Calculated properties

- a parallel bilayer of CdI2-type ZnBr2 on SnS2 in AbC BcA stacking, sites lettered from the bottom, anions in capitals, strained to a common lattice: HSE06 on r2SCAN+rVV10 geometries (remark: not checked against measurements) computed VBM–CBM gap 2.46 eV
- wurtzite-type Al0.75Sc0.25N containing Zr at 6.25% of cation sites and charge-balancing cation vacancies at 2.08% of cation sites, (0001)-oriented film at +2% biaxial strain, single Al32Sc12Zr3N48 special quasirandom structure, lowest unconstrained polarization-switching path found for 48 formula units: HSE06 on r2SCAN+rVV10 geometries computed VBM–CBM gap (at the transition state) 3.39 eV
- antipolar orthorhombic (Pbca) Hf0.5Zr0.5O2 with S on 6.25% of the anion sites, zero stress, one Hf16Zr16O60S4 special quasirandom structure (SQS): r²SCAN (remark: not checked against measurements) computed VBM–CBM gap (counting any defect levels) 2.75 eV
- wurtzite Zn0.67Mg0.33O with Zr on 4.17% of the cation sites and compensating vacancies on 4.17% of the cation sites, stress-free, one quasi-random Zn28Mg16Zr2O48 cell: HSE06 on r2SCAN+rVV10 geometries (remark: this method missed its lab check) computed VBM–CBM gap (counting any defect levels) 3.31 eV
- Hf0.5Zr0.5O2:Sn (Pca2₁, Sn on 6.25% of cation sites), (111)-oriented film at -2% biaxial strain, single Hf15Zr15Sn2O64 special quasirandom structure, lowest unconstrained polarization-switching path found for 32 formula units: HSE06 on r2SCAN+rVV10 geometries computed VBM–CBM gap (at the transition state) 5.56 eV
- N-doped Pca2₁ ZrO2 with N substituting on 3.12% of the anion sublattice and compensating O vacancies on 1.56% of O sites, epitaxially constrained to the polar phase's -2% biaxially strained (111) plane, in its own most stable orientation, Zr32O61N2 cell: HSE06 on r2SCAN+rVV10 geometries (remark: not checked against measurements) computed VBM–CBM gap (counting any defect levels) 4.75 eV
- perovskite CaTiO3 with 4 K at Ca sites and 4 Ta at Ti sites among 8 formula units, one SQS supercell relaxed to zero stress, P1 symmetry: DD-PBE0 on r2SCAN+rVV10 geometries (remark: not checked against measurements) computed VBM–CBM gap 3.82 eV
- Zr-doped PbTiO3 perovskite (4 Zr replacing Ti per 8 f.u.), one quasi-random supercell, relaxed to zero stress, SG Cc: DD-PBE0 on r2SCAN+rVV10 geometries (remark: not checked against measurements) computed VBM–CBM gap 3.70 eV
- wurtzite AlN with 12.5% Mg and 12.5% Ge on the cation sublattice, zero stress, one Al36Mg6Ge6N48 special quasirandom structure (SQS): HSE06 on r2SCAN+rVV10 geometries (remark: this method missed its lab check) computed VBM–CBM gap (counting any defect levels) 3.71 eV
- Y-doped antipolar orthorhombic Pbca ZrO2 with 12.5% Y on the cation sites and 3.12% charge-compensating O vacancies on the O sites, epitaxially strained to the (001) plane of the polar phase at 0% biaxial strain, in its own lowest-energy orientation, single Zr28Y4O62 SQS: PBEsol (remark: not checked against measurements) computed VBM–CBM gap (counting any defect levels) 3.67 eV
- polar o-phase of Hf0.5Zr0.5O2 (Pca2₁), epitaxially strained to the (011) plane of the polar phase at +1% biaxial strain, in its own lowest-energy orientation, single Hf16Zr16O64 SQS: HSE06 on r2SCAN+rVV10 geometries (remark: not checked against measurements) computed VBM–CBM gap 5.69 eV
- (001) superlattice composed of the perovskites SrTiO3 and CaTiO3, 3 and 1 cation planes in turn, stress-free, space group Pmc21: PBEsol (remark: not checked against measurements) computed VBM–CBM gap 2.05 eV
- wurtzite AlN with 16.7% Ca and 16.7% Hf on the cation sublattice, (0001)-oriented film at 0% biaxial strain, single Al32Ca8Hf8N48 special quasirandom structure, lowest unconstrained polarization-switching path found for 48 formula units: HSE06 on r2SCAN+rVV10 geometries computed VBM–CBM gap (at the transition state) 2.86 eV
- tetragonal (P42/nmc) ZrO2 with Y on 3.12% of the cation sites and Cl on 1.56% of the anion sites, stress-free, one quasi-random Zr31YO63Cl cell: HSE06 (remark: not checked against measurements; the tetragonal cell is distorted, and is tetragonal only on average) computed VBM–CBM gap (counting any defect levels) 5.69 eV
- vacancy-compensated Gd-doped Pca2₁ Hf0.25Zr0.75O2, Gd on 6.25% of cation sites and vacancies on 1.56% of O sites, zero stress, one Zr23Hf7Gd2O63 special quasirandom structure (SQS): r²SCAN (remark: not checked against measurements; 4f levels left out) computed VBM–CBM gap (counting any defect levels) 3.85 eV
- wurtzite AlN with Mg on 16.7% of the cation sites and Zr on 16.7% of the cation sites, (0001) film at -2% biaxial strain, one quasi-random Al32Mg8Zr8N48 cell, lowest unconstrained path found for polarization reversal in 48 formula units: HSE06 on r2SCAN+rVV10 geometries computed VBM–CBM gap (at the transition state) 3.17 eV